DFT results

We ran r²SCAN ΔSCF on r²SCAN+rVV10 geometries on a C atom (in C4H11NSi; bonded to 3 H and Si; one of 2 alike) of the adsorbed product of the step O-SiMe2(NMe2)* + H → O-SiMe2(NMeCH2)* + H2 (earlier: SiMe2(NMe2)2 binds at O-H and loses NMe2 as HNMe2) on hydroxylated α-cristobalite SiO$_{2}$(101) (single silanols, 4.9 OH/nm²) (at a coverage of 0.61/nm²) (remark: not checked against measurements; the product may have lower forms) and found that its core-level C 1s binding-energy shift (relative to C bonded to 3 H and Si in gaseous SiMe2(NMe2)2) is 0.37 eV, its initial-state part of the C 1s shift (relative to C bonded to 3 H and Si in gaseous SiMe2(NMe2)2) is 0.78 eV and its final-state (screening) part of the C 1s shift (relative to C bonded to 3 H and Si in gaseous SiMe2(NMe2)2) is -0.41 eV.